With r2SCAN on HSE06 geometries, we obtain for Sr on Zr's site next to a vacancy of O in monoclinic ZrO2 [P21/c] (charge -1, spin 1/2, on the O site with 3 Zr at a mean 2.09 Å, about C1 symmetry, nucleus: Zr with 6 O at 2.00 to 2.28 Å, 3.59 Å from the atom with the most spin) (remark: hardly checked against measurements for such a metal; much of the isotropic part may be the PAW potential's error; the isotropic part is numerically unsure by about 3 MHz; the orbital term is left out, and may be large; the isotropic part lacks core polarization; in a test radical the isotropic part was over 25% off the all-electron value) an isotropic hyperfine parameter a for zirconium-91 of -65.3 MHz.
With r2SCAN on HSE06 geometries, we obtain for a substitutional Ti impurity at the Hf site next to a substitutional Ga impurity at the Hf site in ordered Hf₀.₅Zr₀.₅O₂ [Pc] (polar orthorhombic phase, Hf and Zr in alternate (001) planes, charge 0, spin 1/2, about C1 symmetry, nucleus: Zr with 7 O at 2.03 to 2.25 Å, 2.18 Å from the atom with the most spin) (remark: hardly checked against measurements for such a metal; a lower, rearranged state exists; the isotropic part is numerically unsure by about 3 MHz; the isotropic part lacks core polarization; in a test radical the isotropic part was over 25% off the all-electron value) an isotropic hyperfine parameter a for zirconium-91 of 4.87 MHz.